- Sr₃Pt₃Si (C2/m): r2SCAN net magnetic moment 0.00 μB per atom
- GdNiO₂ (C2/m): r2SCAN+DMFT at 600 K with no U on the anions photon energy at which an insulator's absorption reaches 5 per μm by DMFT 3.1 eV, solar absorptance of an insulator's 200 nm film by DMFT 17 %, absorption coefficient at 633 nm by DMFT 1.8 per μm, reflectance at 633 nm by DMFT 15 %, gap of the paramagnet in DMFT's optics 1.8 eV
- NaSn₄S₈ (C2/m): r2SCAN+rVV10 plasma frequency along b 2.99 eV, plasma frequency along c 2.05 eV, highest plasma frequency of any direction 2.99 eV
- LaPr₃Ga₄O₁₂ (Pm): r2SCAN formation energy -2.92 eV per atom
- Pr3Cu4Sn4 (Immm): r2SCAN plasma energy in r2SCAN 2.96 eV, resistivity at 300 K of a square wire 8 nm wide in r2SCAN 36.5 μΩ cm, phonon-limited resistivity at 77 K by Ziman's formula in r2SCAN 4.98 μΩ cm, Drude lifetime of the electrons at 300 K in r2SCAN 21.6 fs, rise of the phonon-limited resistivity with temperature at 300 K in r2SCAN 0.348 % per K, ratio of the highest to the lowest resistivity by direction 2.28
- Sn₃Te₂Se (P3̄m1): r2SCAN+rVV10 net magnetic moment 0.00 μB per atom
- PbSn3O8 (Immm): r2SCAN lattice thermal conductivity along a at 300 K by the Boltzmann equation in r2SCAN 31.11 W/(m K), lattice thermal conductivity along b at 300 K by the Boltzmann equation in r2SCAN 20.73 W/(m K), lattice thermal conductivity along c at 300 K by the Boltzmann equation in r2SCAN 21.76 W/(m K), free path beyond which half of the heat is carried at 300 K by the Boltzmann equation in r2SCAN 69.1 nm, mean lattice thermal conductivity with one isotope of each element at 300 K by the Boltzmann equation in r2SCAN 25.23 W/(m K), share of the heat-carrying phonons' scattering that is by four-phonon collisions at 300 K by the Boltzmann equation in r2SCAN 4.4 %
- Ni₂Mn₃O₈ (C2/m): r2SCAN+U+rVV10 volume 9.8 Å³ per atom